Simulation summary

crystal & system & method & remark & base-10 logarithm of the forward rate per unoccupied site in s⁻¹, from the gas at 1 Torr, 25 °C & base-10 logarithm of the forward rate per unoccupied site in s⁻¹, from the gas at 1 Torr, 250 °C & base-10 logarithm of the forward rate per unoccupied site in s⁻¹, from the gas at 1 Torr, 600 °C & lg(k/s⁻¹) at 25 °C, reactant already adsorbed & lg(k/s⁻¹) at 250 °C, reactant already adsorbed \\
\hline
a-SiO₂ with 4.1 OH/nm² & etch step (*O)2SiF2 + H2O(g) → (*O)SiF2(OH) + *OH (H2O breaking the Si-O back bond), at a site where one Si atom starts bonded to F at 1.58, F at 1.58, O at 1.59, O at 1.61 Å, 1.45 nm² cell & transition-state theory on ωB97M-V//r2SCAN+rVV10 with a CCSD(T) cluster correction & r2SCAN+rVV10 missed its lab check on barriers; one patch of a glass that a learned potential made; one site of one small amorphous model; the reference surface relaxed to a lower form; the surface is metastable, as it has a lower form & -11.9 & -6.0 & -2.8 & -5.1 & 2.5 \\